| Compound | Case | Theory | Remark | Reaction threshold energy from thermochemistry at 0 K [eV] |
|---|---|---|---|---|
| gas-phase dissociative electron attachment e⁻ + triaz → (CH3)2CHNNNC(CH3)2 + H⁻ | parent molecule: the neutral radical of the 1,3-diisopropyltriazenido ligand | r2SCAN-D4//ωB97X-D3(BJ) | not checked against measurements | 1.10 |
| gas-phase dissociative electron attachment e⁻ + ZrCl4(NCMe) → ZrCl3(NCMe) + Cl⁻ | NCMe: acetonitrile | ωB97M-V//ωB97X-D3(BJ) | not checked against measurements | 1.05 |
| gas-phase negative ion formation via e⁻ + WOBr2 → WBr2 + O⁻ | - | PBE0-D3(BJ)//ωB97X-D3(BJ) | not checked against measurements; a ground state's spin is unsure | 6.12 |
| PHF + H⁺ + 2e⁻ channel in the electron ionization of gas-phase PH2F | - | CCSD(T)//ωB97X-D3(BJ) | not checked against measurements | 16.92 |
| electron-induced dipolar dissociation of gaseous Rh(OH)3 into Rh(OH)2⁺ and OH⁻ | - | ωB97M-V//ωB97X-D3(BJ) | not checked against measurements; a ground state's spin is unsure | 9.99 |
| gas-phase dissociative ionization e⁻ + WF6(SMe2) → WF6 + Me2S⁺ + 2 e⁻ | - | r2SCAN-D4//ωB97X-D3(BJ) | not checked against measurements | 8.59 |
| gas-phase dissociative electron attachment e⁻ + SiCpF2 → SiCpF⁻ (rearranged) + F | - | PBE0-D3(BJ)//ωB97X-D3(BJ) | not checked against measurements | 4.08 |
| gas-phase dissociative electron attachment e⁻ + Cr(acac)3 → Cr(acac)2 + acac⁻ | acac: acetylacetonato | r2SCAN-D4//ωB97X-D3(BJ) | not checked against measurements | 0.90 |
| Cl⁻ formation from gaseous SbH2Cl by electron-induced ion-pair dissociation, leaving SbH2⁺ | - | ωB97M-V//ωB97X-D3(BJ) | not checked against measurements | 8.25 |
| gas-phase dissociative electron attachment e⁻ + SnH3(vinyl) → SnH2(vinyl) + H⁻ | - | ωB97M-V//ωB97X-D3(BJ) | not checked against measurements | 2.42 |
| gas-phase dissociative electron attachment e⁻ + ZnPh2 → ZnPh + Ph⁻ | - | r2SCAN-D4//ωB97X-D3(BJ) | not checked against measurements | 2.45 |
| gas-phase ion-pair formation e⁻ + MgH(NMe2) → Mg(NMe2)⁺ + H⁻ + e⁻ | - | r2SCAN-D4//ωB97X-D3(BJ) | not checked against measurements; a ground state's spin is unsure | 8.86 |